Calculated properties

| compound | symmetry | case | theory | remark | computed energy band gap [eV] |
|---|---|---|---|---|---|
| GeSi5(100) surface | Imm2 | 3.9 Å slab, dangling bonds saturated with H | HSE06 | - | 2.9 |
| Zn2CdMgO4(010) surface | Amm2 | slab thickness = 7.9 Å | PBEsol | doubtful: the gap is so narrow that the bands may be crossed or inverted | 0.0 |